Simulation summary

formula, case, theory, remark, result
HfO2 (Pca2₁) doped with Ti at 12.5% of the cation sublattice, "(111) thin film under +2% biaxial strain, one quasirandom Hf28Ti4O64 supercell", r²SCAN, not checked against measurements, mean static permittivity (at fixed strain) 33.2; static permittivity normal to the film (at fixed strain) 36.3; mean optical permittivity 4.88; static permittivity along the long axis a (at fixed strain) 21.9; static permittivity along b (at fixed strain) 35.4; static permittivity along the polar axis c (at fixed strain) 42.4
tetragonal P42/nmc ZrO2 with Sr substituting 3.12% of the cation sites and charge-compensating vacancies on 1.56% of the O sites, "-3% biaxial strain relative to the polar phase's (111) plane, lowest-energy orientation for this phase, one Zr31SrO63 SQS cell", GGA-PBEsol, "the same calculation in r2SCAN+rVV10 missed its lab check; the tetragonal cell is distorted, and is tetragonal only on average; linear only in small fields", "mean static permittivity (at fixed strain) 36.0; static permittivity normal to the film (at fixed strain, with its fourfold axis at about 55° to the film's normal) 45.5; lowest principal static permittivity (at fixed strain) 19.3; middle principal static permittivity (at fixed strain) 31.8; highest principal static permittivity (at fixed strain) 56.9"
P21/c-Hf0.5Zr0.5O2, "-2% biaxial strain relative to the polar phase's (011) plane, lowest-energy orientation for this phase, one Hf16Zr16O64 SQS cell", r²SCAN+rVV10, not checked against measurements, "mean static permittivity (at fixed strain) 20.5; static permittivity normal to the film (at fixed strain, with its long axis at about 45° to the film's normal, its twofold axis in the film's plane and the normal within its acute angle) 18.2; mean optical permittivity 4.71; lowest principal static permittivity (at fixed strain) 15.9; middle principal static permittivity (at fixed strain) 21.0; highest principal static permittivity (at fixed strain) 24.7"
monoclinic (P21/c) HfO2 where La and Si occupy 6.25% and 3.12% of the cation sites and compensating vacancies occupy 1.56% of the O sites, "fully relaxed, single Hf29La2SiO63 SQS", LDA, -, mean static permittivity (at fixed strain) 18.1; lowest principal static permittivity (at fixed strain) 15.1; middle principal static permittivity (at fixed strain) 18.6; highest principal static permittivity (at fixed strain) 20.6